Calculations on ZrSnS2Se2 (Cm) (+3% biaxial strain in the (010) plane, other dimensions held) with r2SCANh yield a computed smallest direct gap of 0.623 eV.
Calculations on ZnAl2GeN4 (Pm, no. 6) with r2SCAN yield a computed smallest direct gap of 2.001 eV.
With r2SCAN, we obtain for Cd2Be3O5 (I-4m2, no. 119) a computed smallest direct gap of 1.704 eV.
Calculations on C2H12Al2N2 (P21/c, no. 14) with PBEsol+D3(BJ) yield a computed smallest direct gap of 4.426 eV.
With r2SCAN0, we obtain for Ba3CaSn2O8 (P-3m1, no. 164) a computed smallest direct gap of 5.677 eV.
Calculations on COS (R3m) (-1% biaxial strain in the (10-10) plane) with rev-vdW-DF2 yield a computed smallest direct gap of 4.648 eV.
Calculations on MgInCoCl6 (P312) with PBEsol yield a computed smallest direct gap of 0.690 eV.
With r2SCAN+D3(BJ), we obtain for CH4N2Se (Pmc21, no. 26) (strained +3.6% in shear between [100] and [001]) a computed smallest direct gap of 3.218 eV.
With GLLB-SC, we obtain for thortveitite (Sc2Si2O7) (C2/m, no. 12) (at 5 GPa) a computed smallest direct gap of 8.218 eV.
With LDA, we obtain for wurtzite MgTe (P63mc, no. 186) (strained +1.8% in shear between [1-100] and [11-20]) a computed smallest direct gap of 2.109 eV. Experiment gives unstrained MgTe (β, wurtzite, P63mc) a band gap of 3.49 eV (direct).
Calculations on ZnMg5Se4Te2 (P3m1, no. 156) with LC-ωPBE yield a computed smallest direct gap of 6.479 eV.
Calculations on Ti3Sn2S3Se7 (P3m1, no. 156) (at the lattice parameters of Hf3Sn2S3Se7) with HSE06 yield a computed smallest direct gap of 0.859 eV.